Calculated properties

r²SCAN gives polar orthorhombic (Pca21) HfO2 with K on 6.25% of the cation sites and compensating vacancies on 4.69% of the O sites (stress-free, one quasi-random Hf30K2O61 cell) (remark: not checked against measurements; the polar phase is strongly distorted) a lattice parameter a of 5.229 Å, a b of 5.048 Å and a cell length c of 5.115 Å. GGA-PBEsol predicts that KTaO₃ crystallized in a perovskite lattice ((110) film, biaxial ε∥ = -2%, SG Amm2, pc axes a ≤ b) (remark: not checked against measurements) has a lattice parameter a of 3.975 Å, a lattice constant b of 3.975 Å, a unit-cell dimension c of 3.907 Å, a V_cell/Z of 61.70 Å^3, a mean metal–anion–metal bridging angle between octahedra of 179.0 degrees and a largest departure of a unit-cell angle from 90° of 1.9 degrees. r²SCAN predicts that layered hexagonal (held flat) AlN with Fe on 4.17% of the cation sites (stress-free, one quasi-random Al46Fe2N48 cell) (remark: not checked against measurements) has a lattice parameter a of 3.298 Å and a cell length c of 4.152 Å. r²SCAN gives layered hexagonal (held flat) ZnO with Be on 8.33% of the cation sites (clamped to the wurtzite phase's (0001) plane at -3% biaxial strain, one quasi-random Zn44Be4O48 cell) (remark: not checked against measurements) a lattice parameter a of 3.092 Å and a cell length c of 5.712 Å. LDA gives Pca2₁ Hf₀.₅Zr₀.₅O₂ with 6.25% Sn on the cation sites ((111) layer biaxially strained by +2%, one Hf₁₅Zr₁₅Sn₂O₆₄ quasirandom cell, no configurational averaging) (remark: not checked against measurements) a lattice parameter a of 5.254 Å, a b of 5.033 Å and a cell length c of 5.046 Å. r²SCAN predicts that Mg/Hf co-substituted GaN in the layered hexagonal phase, kept flat, with cation-site fractions of 8.33% and 8.33%, respectively (wz (0001) in-plane lattice, ε∥ = 0%, 1 SQS, Ga₄₀Mg₄Hf₄N₄₈) (remark: not checked against measurements) has a lattice parameter a of 3.235 Å and a cell length c of 5.005 Å. r²SCAN+rVV10 gives the Ruddlesden–Popper (RP) compound Ba₃Hf₂O₇ ((001) film at -2% biaxial strain, space group Ccce, the ideal Ruddlesden-Popper cell's axes a ≤ b) (remark: not checked against measurements; its symmetry isn't settled) a lattice parameter a of 4.077 Å, a lattice constant b of 4.077 Å, a unit-cell dimension c of 22.024 Å, a V_cell/Z of 183.07 Å^3 and a mean metal–anion–metal bridging angle between octahedra of 177.5 degrees. LDA gives ZB GaN containing 25% strontium and 25% titanium (cation basis) (cell and ions relaxed to zero stress, single Ga₂₄Sr₁₂Ti₁₂N₄₈ SQS cell) (remark: not checked against measurements) a lattice parameter a of 4.724 Å. GGA-PBEsol gives Mg/Si co-substituted AlN in the layered hexagonal phase, kept flat, with cation-site fractions of 8.33% and 8.33%, respectively (wz (0001) in-plane lattice, ε∥ = +1%, 1 SQS, Al₄₀Mg₄Si₄N₄₈) (remark: not checked against measurements) a lattice parameter a of 3.150 Å and a cell length c of 4.351 Å. As measured, FeAl (Pm-3m) has a = 2.913 Å (body-centred cubic). GGA-PBEsol predicts that FeAl (space group Pm-3m) has a lattice parameter a of 2.842 Å. r²SCAN+rVV10 predicts that rock salt Al0.67Sc0.33N with C on 2.08% of the anion sites and O on 2.08% of the anion sites (cell and ions relaxed to zero stress, single Al₃₂Sc₁₆CN₄₆O SQS cell) (remark: not checked against measurements) has a lattice parameter a of 4.216 Å. r²SCAN+rVV10 predicts that TiO₂:La (rutile, 2 La_Ti + 1 V_O in 8 f.u.) (energetically preferred among sampled configurations, (110) thin film coherent with SnO₂, P1 structure, axes a ≤ b of the rutile parent cell) (remark: not checked against measurements; the rutile cell is probably only metastable; the rutile cell is partly reconstructed; for one orientation of the dopants; the film keeps a shear from its dopants' order) has a lattice parameter a of 4.860 Å, a lattice constant b of 4.981 Å and a unit-cell dimension c of 3.230 Å.